First-principles data

crystal; case; method; result
reactant complex of the gas-phase ligand exchange MoHCp(CO)3 + AlCl3 → MoHCl(CO)3 + AlCpCl2; singlet; ωB97X-D3(BJ); "interatomic distance R(Mo-C) for the bond cleaved during the reaction 2.28 Å; Mo–C Mayer BO (bond cleaved in the reaction) 2.27; interatomic distance R(Al-Cl) for the bond cleaved during the reaction 2.11 Å; Al–Cl Mayer BO (bond cleaved in the reaction) 1.10; distance between the Mo and Cl atoms that become bonded in the reaction 3.96 Å; Mo-Cl MBO (bond formed on reaction) 0.02"
reactant complex of the gas-phase reaction MoH2Cp2 + SiF(OSiH3)3 → MoH2CpF + Si(OSiH3)3(cyclo[CHCHCHCHCH]); "singlet; second reactant: a molecular model of a fluoride; surface modeled: silica"; ωB97X-D3(BJ); "interatomic distance R(Mo-C) for the bond cleaved during the reaction 2.23 Å; Mo–C Mayer BO (bond cleaved in the reaction) 2.47; interatomic distance R(Si-F) for the bond cleaved during the reaction 1.59 Å; Si–F Mayer BO (bond cleaved in the reaction) 1.15; distance between the Mo and F atoms that become bonded in the reaction 4.25 Å; Mo-F MBO (bond formed on reaction) 0.00"